compound  space group  method  E_f [eV per atom]
Ag2NOF7  P21  r²SCAN+rVV10  -1.0